Computed values

DFT-LDA gives an As_O center in rock-salt CaO (Fm-3m) (substituted fraction x = 1/16) (remark: doubtful: it includes the strain energy of another functional's geometry) a substitution energy of 8.84 eV.
r²SCAN+SOC predicts that a Te_S center (next to 1 Mo and 2 Nb) in a sheet of MoNbS2Se2 (substituted fraction x = 1/12) (remark: doubtful: it includes the strain energy of another functional's geometry) has a substitution energy of 1.11 eV.
SevenNet-l3i5 (machine-learned potential) predicts that W substituting for Nb in NbCo4Ni (F-43m) (1 in 4) has a substitution energy of 0.74 eV.
r2SCAN meta-GGA predicts that Cd substituting for Al in LiAlTe2 (I-42d) (1 in 16) has a substitution energy of 1.53 eV.
r²SCAN+D3(BJ)-ATM gives a Sb_Sn center in ordered Mg0.5Cd1.5SnO4 (Imm2) (substituted fraction x = 1/4) a substitution energy of 1.62 eV.
HSE06 hybrid DFT predicts that Hf substituting for Ta (next to 4 Mo and 4 Ta) in Ta7Mo (P-1) (1 in 28) has a substitution energy of 0.39 eV.
MACE-MPA-0 (machine-learned potential) predicts that an Al_Ge center in CuGeIrS4 (Imma) (substituted fraction x = 1/4) has a substitution energy of -1.79 eV.
HSE06 hybrid DFT predicts that a Hg_Cd center (site 5 of 5) in ordered CdSe0.375Te0.625 (Cm) (substituted fraction x = 1/16) has a substitution energy of 0.72 eV.
SevenNet-l3i5 (machine-learned potential) predicts that an Al_Ni center (next to 5 Ge, 3 Ni, 1 Pd and 1 Si) in ordered PdNiGe1.25Si0.75 (Pm) (substituted fraction x = 1/8) has a substitution energy of 0.96 eV.
DFT (PBEsol) gives a F_O center in fluorite O2Pu (substituted fraction x = 1/16) (remark: doubtful) a substitution energy of -0.37 eV.
SevenNet-l3i5 (machine-learned potential) predicts that Ag substituting for Ir in IrNiCu2Al4 (Cmm2) (1 in 4) has a substitution energy of 2.48 eV.
r2SCAN meta-GGA gives an In_Mg center in Au2MgSc3 (Pmc21) (substituted fraction x = 1/4) a substitution energy of -0.23 eV.
r²SCAN+rVV10 gives a Ga_Sn center in CdCu2S2Se2Sn (Fmm2) (substituted fraction x = 1/4) a substitution energy of -0.65 eV.
r²SCAN+rVV10 gives a Fe_In center (site 2 of 3) in AsIn3P2 (P-4m2) (substituted fraction x = 1/24) a substitution energy of 1.45 eV.
DFT (PBEsol) gives an Al_Zn center (site 1 of 2) in CdSe3Zn2 (P3m1) (substituted fraction x = 1/8) a substitution energy of 0.69 eV.
r2SCAN meta-GGA predicts that a La_Sr center (10-fold site) in O5SiSr3 (I4/mcm) (substituted fraction x = 1/12) has a substitution energy of 1.70 eV.
r2SCAN meta-GGA gives a Se_Si center in cubic BaSi2 (substituted fraction x = 1/32) (remark: doubtful: it includes the strain energy of another functional's geometry) a substitution energy of -0.56 eV.
r²SCAN+rVV10 gives a Bi_Pb center (site 3 of 5) in Pb5S2SnTe4 (Pm) (substituted fraction x = 1/10) a substitution energy of 1.20 eV.
optB88-vdW predicts that a W_Ta center in O6SrTa3 (R3m) (substituted fraction x = 1/15) (remark: doubtful: it includes the strain energy of another functional's geometry) has a substitution energy of 2.11 eV.
r2SCAN meta-GGA predicts that a Cr_Fe center in FeZn4Zr (F-43m) (substituted fraction x = 1/4) has a substitution energy of -2.00 eV.
MS2 gives a P_Se center in Al2Se4Te (I4/m) (substituted fraction x = 1/16) (remark: doubtful: it includes the strain energy of another functional's geometry) a substitution energy of 1.86 eV.
PET-OMat-S+D3(BJ) (machine-learned potential) predicts that Er substituting for In in InSiTe3 (P-31m) (1 in 6) has a substitution energy of -2.66 eV.
r2SCAN meta-GGA predicts that a Pb_Tl center in O7Pt2Tl2 pyrochlore (substituted fraction x = 1/8) has a substitution energy of -0.20 eV.
r2SCAN meta-GGA gives Al substituting for Cd in CdZn3Te4 (P1) (1 in 4) (remark: doubtful) a substitution energy of 1.12 eV.
DFT (PBEsol) gives Ni substituting for Ga in In3Ga2P2Sb3 (C2) (1 in 6) a substitution energy of 1.19 eV.
PET-OMAD-S (machine-learned potential) predicts that a Mg_Al center (next to 8 Al and 2 Ga) in ordered Al0.5Ga0.5 (Amm2) (substituted fraction x = 1/15) has a substitution energy of 0.00 eV.
HSE06 hybrid DFT predicts that a K_Ba center in BaSSe2 (P-421m) (substituted fraction x = 1/8) (remark: doubtful: it includes the strain energy of another functional's geometry) has a substitution energy of 3.36 eV.
r²SCAN+SOC gives a Hf_Ca center in CaIn5Zn (P4/mmm) (substituted fraction x = 1/4) (remark: doubtful: it includes the strain energy of another functional's geometry) a substitution energy of 1.65 eV.
r2SCAN meta-GGA predicts that Hg substituting for Cu in Sr2CuZn2Sb3 (P63/mmc) (1 in 6) has a substitution energy of 0.68 eV.
r2SCAN meta-GGA predicts that K substituting for Na (site 1 of 2) in Na2SrSnCl6 (R3) (1 in 8) has a substitution energy of -0.18 eV.
r²SCAN+D3(BJ) gives a Pb_Ga center (site 2 of 3) in Ga3In3SeTe5 (Cm) (substituted fraction x = 1/9) (remark: doubtful) a substitution energy of 1.16 eV.
DFT-LDA predicts that a P_N center in Ca4NSn2 (I41/amd) (substituted fraction x = 1/4) has a substitution energy of 1.46 eV.